Simulation summary

Calculations on RuOS (Cmmm) with PBEsol yield a near-Fermi-level density of states (DOS, window half-width ≈ 0.2 eV) of 0.618 states/eV per atom.
With PBEsol, we obtain for ordered NiS0.5Se0.5 (P3m1, no. 156) a lowest optical phonon frequency at Γ (imaginary shown as negative) of 50.14 cm⁻¹.
Calculations on MnCoPd2 (Pmmm) (on the lattice of MnCoNi2) with PBEsol yield a near-Fermi-level density of states (DOS, window half-width ≈ 0.4 eV) of 1.054 states/eV per atom and a highest spin moment of any atom of 2.667 μ_B.
With mBJ, we obtain for ordered LiGa0.5Al0.5Ge (R3m, no. 160) (remark: doubtful) an electron effective mass m* of 0.06 m_0.
With r2SCAN, we obtain for SnZnPF (P4/mmm, no. 123) an E_form of -0.70 eV atom⁻¹.
Calculations on ordered Cd0.5Mg0.5SnO3 (R3, no. 146) ((11-20) biaxial strain, ε = -1.2%) with PBE yield a V/N of 12.4 Å^3/atom.
Calculations on ordered Co2Si0.75Ge0.25 (Pm, no. 6) (ferromagnetic) with PBEsol yield a V/N of 10.5 Å^3/atom.
With PBEsol, we obtain for sodium lanthanum titanate (NaLaTi2O6) (I-42m, no. 121) (pressurized to 2 GPa) a V/N of 11.3 Å^3/atom.
With PET-OMAD-S (machine-learned potential), we obtain for Li2Mg3As2Se (P4/mmm, no. 123) a single-crystal elastic constant C44 of 20.97 GPa.
With PBE, we obtain for ordered Ge0.25Si0.75O2 (C2/m, no. 12) ((010) biaxial strain, ε = +0.75%) a m_h* (harmonic average over directions) of 1.342 m_0.
With LDA, we obtain for NbSi3C3Sn (P3m1, no. 156) (remark: doubtful: it includes the strain energy of another functional's geometry) an E_form of 0.10 eV atom⁻¹.
With MACE-MPA-0 (machine-learned potential), we obtain for MoMg (Pm-3m, no. 221) (remark: without LO-TO splitting) a highest optical phonon frequency at Γ of 286 cm⁻¹.